Simulation summary

Si4CGe3 (Pm), +2.4% uniaxial strain along [001]
functional: GFN1-xTB (tight binding)
ΔE vs. the undeformed cell: 5.428 meV atom⁻¹
tension-positive uniaxial stress: 3.574 GPa

TaW2PtSe8 (No. 187)
functional: rSCAN
near-Fermi-level density of states (DOS, window half-width ≈ 0.4 eV): 0.379 states/eV per atom